{"formula": "monoclinic Pt5Pd3B4", "sg": "Cm, No. 8", "xc": "r2SCAN+SOC", "energy of formation [eV/atom]": -0.28}
{"formula": "orthorhombic PtSrO3", "sg": "Cmcm, No. 63", "xc": "GGA-PBEsol", "theoretical band gap [eV]": 0.94}
{"formula": "rhombohedral CuIr", "sg": "R-3m, No. 166", "xc": "r2SCAN meta-GGA", "volume [Å³/atom]": 13.1}
{"formula": "trigonal BTe", "sg": "P-3m1, No. 164", "xc": "rVV10", "theoretical band gap [eV]": 1.44}
{"formula": "trigonal Y3PBi2", "sg": "P-3m1, No. 164", "xc": "DFT-LDA", "density of states within about 0.2 eV of the Fermi level [states/eV per atom]": 0.211}
{"formula": "trigonal ZrHf2Se2Te4", "sg": "P3m1, No. 156", "xc": "HSE06+D3(BJ)", "theoretical band gap [eV]": 0.00}
{"formula": "orthorhombic In2BN2P", "sg": "Imm2, No. 44", "xc": "SCAN", "remark": "doubtful: it includes the strain energy of another functional's geometry", "energy of formation [eV/atom]": -0.22}
{"formula": "monoclinic gallium(III) selenide", "case": "+1.6% (001) biaxial strain", "xc": "r2SCAN meta-GGA", "longest distance from Ga to its first shell of neighbours [Å]": 2.484, "strain normal to the (001) plane [%]": -0.487}
{"formula": "rhombohedral CrCoF6", "sg": "R-3, No. 148", "xc": "PBEsol+SOC", "remark": "not the ground state", "density of states within about 0.2 eV of the Fermi level [states/eV per atom]": 1.437, "largest spin moment on one atom [μB]": 2.792, "largest orbital moment on one atom, in size [μB]": 0.192}
{"formula": "monoclinic Zn3PbSe2Te2", "sg": "Cm, No. 8", "xc": "GGA-PBEsol", "mean distance from the Zn site to its first shell of neighbours [Å]": 2.805}
{"formula": "Cd3Zn2STe4", "sg": "R3m", "xc": "GGA-PBEsol", "elastic Debye temperature [K]": 190.7}
{"formula": "triclinic ScGd5TeO12", "sg": "P1, No. 1", "xc": "HSE06 hybrid DFT", "volume [Å³/atom]": 13.8}
{"formula": "triclinic Al2K2Se3S", "sg": "P1, No. 1", "xc": "r2SCAN meta-GGA", "energy of formation [eV/atom]": -1.35}
{"formula": "orthorhombic AuLaSrSTe2", "sg": "Cmcm, No. 63", "xc": "r2SCAN meta-GGA", "lowest optical phonon at the zone centre (negative if imaginary) [cm⁻¹]": -25.64}
{"formula": "trigonal PbCs2F6", "sg": "P-3m1, No. 164", "case": "pressure: 4.5 GPa", "xc": "GGA-PBEsol", "static permittivity": 6.3}
{"formula": "orthorhombic TiCs2Se3", "sg": "Cmcm, No. 63", "case": "-2% (010) biaxial strain", "xc": "r2SCAN meta-GGA", "volume [Å³/atom]": 34.5}
{"formula": "Pt2Pb3Se2Te3", "sg": "R3m", "xc": "SG4", "volume [Å³/atom]": 25.5}
{"formula": "rhombohedral AuNi4", "sg": "R-3m, No. 166", "case": "pressure: 2 GPa", "xc": "GGA-PBEsol", "volume [Å³/atom]": 11.9}
{"formula": "hexagonal CoRuTa", "sg": "P63/mmc, No. 194", "case": "pressure: 6 GPa", "xc": "SG4", "lowest optical phonon at the zone centre (negative if imaginary) [cm⁻¹]": 91.89}
{"formula": "monoclinic magnesium antimonate", "sg": "C2/m, No. 12", "xc": "GGA-PBEsol", "remark": "doubtful", "hole mass (harmonic mean over directions) [m_e]": 3.816}
{"formula": "trigonal HgAcO6I", "sg": "P312, No. 149", "case": "+3% biaxial strain parallel to (0001), zero out-of-plane strain", "xc": "r2SCAN+D3(BJ)", "static permittivity": 18.0}
{"formula": "Mg2Zn2S3Te", "sg": "R3m", "case": "+1.5% biaxial strain in the (0001) plane", "xc": "GGA-PBEsol", "lowest optical phonon at the zone centre (negative if imaginary) [cm⁻¹]": 30.63}
{"formula": "cubic IrRuTiMg", "sg": "F-43m, No. 216", "xc": "r2SCAN+rVV10", "theoretical band gap [eV]": 0.00}
{"formula": "tetragonal calcium tungstate", "sg": "I41/a, No. 88", "xc": "HSE06 hybrid DFT", "theoretical band gap [eV]": 5.71}